DFT results

According to GGA-PBEsol, ZnCd2MgTe4 (No. 8) has a longitudinal speed of sound in a polycrystal of 3.383 km/s, a transverse speed of sound in a polycrystal of 1.654 km/s and an elastic Debye temperature of 173.6 K.
At the HSE level, IrCo3Nb4 (No. 139) shows a longitudinal speed of sound in a polycrystal of 5.539 km/s, a transverse speed of sound in a polycrystal of 2.524 km/s and an elastic Debye temperature of 349.3 K.
At the r²SCAN level, Au4Pd6EuLa (No. 71) shows a longitudinal speed of sound in a polycrystal of 3.973 km/s, a transverse speed of sound in a polycrystal of 2.012 km/s and an elastic Debye temperature of 249.9 K.
According to PET-OMAD-S (machine-learned potential), SrNaSb (No. 216) has a longitudinal speed of sound in a polycrystal of 3.179 km/s, a transverse speed of sound in a polycrystal of 1.698 km/s and an elastic Debye temperature of 171.0 K.
At the GGA-PBEsol level, Mo2W2Si5Ge3 (No. 107) shows a longitudinal speed of sound in a polycrystal of 6.999 km/s, a transverse speed of sound in a polycrystal of 4.420 km/s and an elastic Debye temperature of 602.3 K.
According to GGA-PBEsol, NiAu5Pd2 (C222) has a longitudinal speed of sound in a polycrystal of 3.848 km/s, a transverse speed of sound in a polycrystal of 1.642 km/s and an elastic Debye temperature of 221.2 K.
At the GGA-PBEsol level, PbZr3O8 (No. 215) (remark: doubtful: the cell is unstable against strain in DFT) shows a longitudinal speed of sound in a polycrystal of 6.380 km/s, a transverse speed of sound in a polycrystal of 2.914 km/s and an elastic Debye temperature of 433.1 K.
At the GGA-PBEsol level, ScYLi2SeS3 (No. 6) shows a longitudinal speed of sound in a polycrystal of 5.278 km/s, a transverse speed of sound in a polycrystal of 3.089 km/s and an elastic Debye temperature of 381.5 K.
At the GGA-PBEsol level, W4V3NbZr4 (No. 10) shows a longitudinal speed of sound in a polycrystal of 4.995 km/s, a transverse speed of sound in a polycrystal of 2.316 km/s and an elastic Debye temperature of 299.2 K.
According to PET-MAD-S 1.6 (machine-learned potential), Au3TaSe4 (P-43m) has a longitudinal speed of sound in a polycrystal of 2.902 km/s, a transverse speed of sound in a polycrystal of 1.528 km/s and an elastic Debye temperature of 169.5 K.
At the MACE-MPA-0 (machine-learned potential) level, Cu4SnIn (No. 216) shows a longitudinal speed of sound in a polycrystal of 3.758 km/s, a transverse speed of sound in a polycrystal of 1.811 km/s and an elastic Debye temperature of 242.3 K.
According to GGA-PBEsol, La2SeSCl2 (Pmn21) has a longitudinal speed of sound in a polycrystal of 4.629 km/s, a transverse speed of sound in a polycrystal of 2.466 km/s and an elastic Debye temperature of 286.1 K.
According to GGA-PBEsol, In2MgSeS3 (No. 1) has a longitudinal speed of sound in a polycrystal of 3.549 km/s, a transverse speed of sound in a polycrystal of 1.966 km/s and an elastic Debye temperature of 221.4 K.
According to HSE, ZnMg3Si2 (No. 224) has a longitudinal speed of sound in a polycrystal of 6.649 km/s, a transverse speed of sound in a polycrystal of 4.014 km/s and an elastic Debye temperature of 484.8 K.
At the PET-MAD-S 1.6 (machine-learned potential) level, Sn5GeSi2C2 (No. 8) shows a longitudinal speed of sound in a polycrystal of 4.853 km/s, a transverse speed of sound in a polycrystal of 2.726 km/s and an elastic Debye temperature of 320.9 K.
According to GGA-PBEsol, AlGa3BP5 (No. 44) has a longitudinal speed of sound in a polycrystal of 6.904 km/s, a transverse speed of sound in a polycrystal of 4.004 km/s and an elastic Debye temperature of 502.0 K.